{"formula": "Cu2SiSSe2 (100)", "sg": "#36", "case": "slab thickness = 11.4 Å", "xc": "MS-PBEl", "CBM depth below vacuum [eV]": 3.27}
{"formula": "YScCTe (11-20)", "sg": "#186", "case": "slab thickness = 9.2 Å", "xc": "HSE", "remark": "doubtful: this k-mesh is coarse for a metal", "CBM depth below vacuum [eV]": 3.75}
{"formula": "MgYSc4", "sg": "P4/mmm", "case": "Hf substituting for Y, 1 in 4", "xc": "r²SCAN", "lattice parameter a [Å]": 3.388, "lattice constant c [Å]": 13.22, "mean distance between the dopant and its 12 nearest neighbours [Å]": 3.321, "relative change in volume per atom [%]": -2.154}
{"formula": "YNi4As2", "sg": "P42/mnm", "case": "(001) surface, 9.3 Å film", "xc": "MACE-MPA-0 (machine-learned potential)", "surface energy [J/m²]": 1.46}
{"formula": "Hf2TiS3Se3", "sg": "R3", "xc": "MS2", "electron effective mass [mₑ]": 0.60}
{"formula": "ordered GaTe0.5S0.5", "sg": "#8", "case": "neutral Ga vacancy (VGa) (site 1 of 6), 36-atom cell, chemical potentials of the pure elements", "xc": "LDA", "remark": "doubtful: it includes the strain energy of another functional's geometry", "formation enthalpy [eV]": 2.66}
{"formula": "YAg2Al (110)", "sg": "#225", "case": "slab thickness = 9.5 Å", "xc": "GGA-PBEsol", "DOS within ~0.2 eV of E_F [states/eV per atom]": 0.551}
{"formula": "HfPd2In", "case": "film with its surfaces parallel to the (110) planes, thickness ≈ 10 Å", "xc": "HSE", "work function φ [eV]": 4.24}
{"formula": "Ti2CSb (11-20)", "sg": "#166", "case": "slab thickness = 9.6 Å", "xc": "HSE", "work function φ [eV]": 4.04}
{"formula": "zinc blende AlAs", "case": "neutral Al vacancy (VAl), 54-atom supercell", "xc": "r²SCAN", "remark": "doubtful: the moment doesn't fit the electron count, so bands are partly filled on this k-mesh", "total spin moment m_s of the cell [μB]": 1.249, "maximum site-projected spin moment [μB]": 0.133}
{"formula": "BaIrGaO6 (11-20)", "sg": "#149", "case": "slab thickness = 5.2 Å", "xc": "HSE", "VBM depth below vacuum [eV]": 6.84}
{"formula": "Ta9Re2Si16", "sg": "#1", "case": "large pair separation", "xc": "r²SCAN", "d_min(Re–Re) [Å]": 4.420}
{"formula": "chalcopyrite CuGaTe2", "case": "Co replacing Cu (CoCu), 1 in every 8 substituted", "xc": "v2-sregTM", "total spin moment m_s of the cell [μB]": 2.006, "maximum site-projected spin moment [μB]": 1.758}
{"formula": "BaSr2Mg2In2", "sg": "#166", "xc": "r²SCAN", "lattice parameter a [Å]": 5.229, "lattice constant c [Å]": 32.08, "crystallographic density D_x [g/cm^3]": 3.874, "mean nearest-neighbour (NN) spacing [Å]": 3.249, "min. internuclear distance [Å]": 3.025}
{"formula": "CrPt5 (110)", "sg": "#123", "case": "slab thickness = 7.7 Å", "xc": "MGGAC", "DOS within ~0.2 eV of E_F [states/eV per atom]": 0.981, "spin polarization around the Fermi energy [%]": 28.47, "maximum site-projected spin moment [μB]": 3.819}
{"formula": "Hf4NbC5", "sg": "I4/m", "case": "W substituting for Nb, 1 in 4", "xc": "HSE", "DOS within ~0.4 eV of E_F [states/eV per atom]": 0.181}